Calculated properties

amorphous SiOCN with 11% H (modelled as Si40O40N18C10H14), one CH4 molecule, at one cell's bottleneck, in a ring of 9 Si, 2 C, 4 N and 3 O atoms, centred 1.66 Å from the nearest atom of the undisturbed glass, closest contact H to H 1.79 Å, at the transition state
functional: r2SCAN+rVV10
remark: the glass is a bond-switching model
highest harmonic frequency of the guest (host atoms fixed): 3270 1/cm
harmonic vibrational frequency of the guest's 2nd highest mode with the glass atoms frozen: 3180 1/cm
3rd highest harmonic vibrational wavenumber of the guest in the rigid glass: 3140 1/cm
4th highest harmonic normal-mode frequency of the gas species with the glass network fixed: 3020 1/cm
5th highest harmonic normal-mode frequency of the gas species with the glass network fixed: 1580 1/cm
6th highest harmonic normal-mode frequency of the gas species with the glass network fixed: 1550 1/cm

hydroxylated monoclinic ZrO$_{2}$($\bar{1}$11) surface (4.5 bridging OH/nm²), surface O atom (bonded to 3 Zr; 1.2 Å below the surface's top heavy atom; one of 9 alike)
functional: r2SCAN on r2SCAN+rVV10 geometries
ground-state partial charge on O from Bader analysis: -1.34 e
atoms-in-molecules (AIM) charge on O with the core vacancy present and its charge counted: -0.82 e
max–min spread in initial-state O 1s chemical shifts among like atoms: 0.35 eV

amorphous In2O3
functional: DD-RSH-CAM (Thomas-Fermi range)
remark: a learned potential made the glass; this method's gaps are too wide, to judge by measurements; larger cells give narrower gaps
theoretical E$_{g}$ including tail states: 3.32 eV

In-doped zinc-blende AlN (25% of cations replaced), σ = 0, single SQS configuration, Al$_{36}$In$_{12}$N$_{48}$
functional: r2SCAN
remark: not checked against measurements
ΔE relative to wurtzite: -63.1 meV per formula unit

wurtzite cadmium selenide, interstitial Si atom
functional: r2SCAN+rVV10 with HSE06 band edges
remark: a lower state may be missing; the guest may have taken a host atom's site; an unsure finite-size correction
zero-phonon line energy E$_{ZPL}$ for capture of a hole by the defect with charge +3: 0.79 eV
d$_{FC}$ (hole capture, initial charge state +3): 1.62 eV

amorphous oxide with a metal composition of In:Ga:Zn = 5:1:6, In atom (bonded to 6 O; 2.64 Å from the defect) at interstitial H (charge +1; as a hydroxyl; nearest metals In at 2.6 Å, In at 2.6 Å, In at 2.7 Å, In at 2.8 Å and Zn at 3.5 Å)
functional: r2SCAN
remark: not checked against measurements; a learned potential made the glass; includes a lasting rearrangement of the glass; without the cell's charged background, about 0.2 eV higher per unit of positive charge; with the core hole its sign may differ
initial-state indium 1s core-electron binding energy minus its mean value in the film without defects: -0.09 eV
initial-state indium 1s core-electron binding energy minus that of the same atom without the defect: 0.20 eV

breaking of the boron–oxygen bond of BF$_{2}$–OSi(OH)$_{3}$, a molecular model of borosilicate glass, by HF together with the H$_{3}$O⁺ ion in water, associative mechanism, 3 additional explicit waters, preformed etchant complex at 1 mol/L
functional: ωB97M-V/C-PCM//B3LYP-D4
remark: this method missed its lab check; the change with temperature is unreliable; rough, as its top isn't a saddle
log10 k (Eyring, per bond, k in s⁻¹, 80 °C, 1 M preassociated etchant): 5.4

organosilicate glass (SiCOH) with one methyl group to three Si (modelled as Si30C10O55H30), reaction Si-CH3 + HF → Si-F + CH4 of one molecule with one Si-CH3 bond, at one 1.84 Å bond picked as typical, with the attacked Si bonded to 3 O and 1 C, and the leaving C to 3 H and 1 Si at angles of 111°, 111° and 111° to the bond
functional: rev-vdW-DF2 on r2SCAN+rVV10 geometries
remark: not checked against measurements; the glass is a bond-switching model
pre-reactive complex energy relative to the separated reactants (free molecule and empty glass): -0.52 eV

pre-reactive complex for the protonolysis reaction InCl$_{3}$ + HI → InCl$_{2}$I + HCl in the gas phase, in the singlet electronic state
functional: ωB97X-D3(BJ)
scissile In–Cl bond distance: 2.31 Å
Mayer bond order (MBO) of the In–Cl bond cleaved during the reaction: 0.98
scissile H–I bond distance: 1.61 Å
Mayer bond order (MBO) of the H–I bond cleaved during the reaction: 0.96
separation of the indium and iodine atoms between which the reaction forms a bond: 2.94 Å
Mayer bond order of the In–I bond formed in the reaction: 0.37

the gas-phase dissociative electron attachment e⁻ + InCl3(NMe3) → InCl3⁻ + NMe3
functional: r2SCAN-D4//ωB97X-D3(BJ)
remark: not checked against measurements
thermochemical reaction threshold ΔE(0 K): -0.99 eV

amorphous SiO$_{2}$ surface bearing 4.1 OH groups per nm², reaction O-H* + RuO4 → O-RuO3(OH)* at a full inhibitor layer of (dimethylamino)trimethylsilane (bound by SiMe3(NMe2) + H* → SiC3H9* + C2H7N; 2.8 per nm²), less one molecule per cell,, cell footprint 1.45 nm²
functional: optB88-vdW//r2SCAN+rVV10
remark: not checked against measurements; one patch of a glass that a learned potential made; the slab has a lower form
transition-state energy relative to the separated reactants: 0.95 eV
activation energy from the adsorbed state: 1.51 eV
E$_{TS}$(inhibited) − E$_{TS}$(uninhibited), each at its best site: 0.41 eV
reaction energy to the adsorbed products, relative to the separated reactants: 0.60 eV

Si–Si bond scission by HF$_{2}$⁻ in water for the silicon model cluster Si(SiH$_{3}$)$_{2}$F–SiH$_{3}$, associative attack at 1 molar etchant, with 3 more water molecules included explicitly
functional: ωB97M-V/C-PCM//B3LYP-D4
remark: this method missed its lab check
G$_{rel}$ of the reactant complex (RC) at 25 °C, with the infinitely separated reactants set to zero: 22.2 kJ mol⁻¹
ΔG(separated reactants → intermediate adduct) at 25 °C: 15.1 kJ mol⁻¹
Gibbs energy of the second transition state relative to the separated reactants (Si-F forms, Si-Si breaks and 2 H transfers, 25 °C): 76.5 kJ/mol
Gibbs free energy of the product complex relative to the separated reactants at 25 °C: -98.3 kJ mol⁻¹

TaSi$_{2}$ (tantalum disilicide) (space group P6$_{2}$22, #180), vacancy-mediated migration of W, occupying the Ta lattice site, associated with a missing Ta atom
functional: r2SCAN
net Bader charge of the W atom in the transition state: 0.23 e
μ(W) at the transition state: 0.0 Bohr magnetons
V$_{rel}$ (saddle point): -1.9 Å3
nearest tungsten-silicon distance at the transition state: 2.43 Å

Fe on W's site in free-standing monolayer 2H-WSe2
functional: r2SCAN+rVV10
remark: such values missed their lab check
(-1/-2) CTL above the VBM: 2.01 eV
(-1/-2) CTL below the CBM: -0.31 eV
(-1/-2) charge transition level relative to the vacuum level: -3.34 eV

N$_{2}$H$_{4}$ adsorbed on ethylbenzene-precovered Mo(110) (1.7 PhEt/nm²), 1.75 nm² cell, PhEt: ethylbenzene
functional: RPBE//rev-vdW-DF2
remark: the same calculation in rev-vdW-DF2 missed its lab check on clean surfaces; the search may have missed a lower arrangement of the layer; the clean surface's cell may differ in width
ΔE$_{ads}$ relative to the clean surface (positive = weaker adsorption): 0.65 eV

CuAl$_{2}$ (copper dialuminide) (space group I4/mcm, #140), manganese impurity atoms dissolved, rich conditions defined by equilibrium with the elemental solids or by vacancy formation energies falling to zero, other intermetallic or compound phases disregarded
functional: optB86b-vdW on r2SCAN geometries
remark: the same calculation in r2SCAN missed its lab check; this route is in doubt
Q (V_Al mechanism, equilibrium, Cu-rich, from the most stable site): 1.83 eV
equilibrium activation energy Q for diffusion via Al vacancies in the Al-rich limit, measured from its lowest-energy site: 2.78 eV

gas-phase protolysis Si(CH3)3(N(CH3)2) + HCOOH → Si(CH3)3(OCHO) + HN(CH3)2
functional: ωB97X-D3(BJ)
first reactant's reacting Si–N bond length: 1.74 Å
MBO of the reacting Si–N bond in reactant 1: 1.07
Hirshfeld partial charge on the Si atom of the first reactant: 0.41 e
length of the hydrogen–oxygen bond that reacts in the second reactant: 0.97 Å
Mayer bond order of the second reactant's reacting hydrogen–oxygen bond: 0.95

reaction Mo(CO)4(OH2)(g) + e⁻ → Mo(CO)3(OH2)(g) + CO⁺(g) + 2e⁻
functional: PBE0-D3(BJ)//ωB97X-D3(BJ)
remark: not checked against measurements
thermochemical reaction threshold ΔE(0 K): 15.62 eV

rutile TiO2 (space group P42/mnm), Zn on Ti's site, charge 0, atom: Zn with 5 O at 1.97 to 2.04 Å, part of the defect
functional: HSE06 ΔSCF on r2SCAN geometries
remark: such values missed their lab check, which had only other elements
Zn 2p binding energy minus that of zinc substituting for titanium in charge state -2: 0.38 eV

low-density a-InGaZnO$_{4}$ model with ρ = 5.24 g·cm⁻³, In atom (bonded to 5 O; to 6 O without the defect; 2.78 Å from the defect) at an O vacancy (charge 0; the missing O was bonded to 3 In and 1 Zn; nearest metals In at 1.5 Å, In at 2.0 Å, Zn at 2.8 Å, In at 2.8 Å and In at 3.3 Å)
functional: r2SCAN
remark: such values missed their lab check, which had only other elements; a learned potential made the glass
C_Q(¹¹⁵In): 279 MHz
asymmetry parameter of the nuclear quadrupole interaction: 0.40

dissociation of adsorbed NbCl into adsorbed Nb and Cl on Si-terminated NbSi$_{2}$(10$\bar{1}$2)
functional: r2SCAN+rVV10//rev-vdW-DF2
remark: the same calculation in rev-vdW-DF2 missed its lab check
barrier height from the adsorbed reactant to the transition state: 1.29 eV

gaseous InCl(OtBu), name: (tert-butoxo)chloroindium
functional: ωB97M-V//ωB97X-D3(BJ)
energy change on structural relaxation of the anion after vertical electron attachment: -0.66 eV

amorphous HfO$_{2}$ surface bearing 6.7 OH groups per nm², reaction O-H* + PH2(tBu) → O-PH(tBu)* + H2 (PH2(tBu) = (tert-butyl)phosphine), cell footprint 1.19 nm²
functional: rev-vdW-DF2//r2SCAN+rVV10
remark: r2SCAN+rVV10 missed its lab check on barriers; one patch of a glass that a learned potential made; other bonds change too
activation energy from the adsorbed state: 2.09 eV
transition-state energy relative to the separated reactants: 1.21 eV

SiCl2 adsorbed on Ir(111)
functional: RPBE//rev-vdW-DF2
remark: the same calculation in rev-vdW-DF2 missed its lab check on binding energies
harmonic Gibbs free energy of adsorption at 10 Pa and 200 °C: -1.30 eV
harmonic Gibbs free energy of adsorption at 10 Pa and 300 °C: -1.03 eV
harmonic Gibbs free energy of adsorption at 10 Pa and 400 °C: -0.77 eV